AlRh2NiC in P4/mmm, tetragonal by HISS (remark: without LO-TO splitting) → top zone-centre optical mode 530 1/cm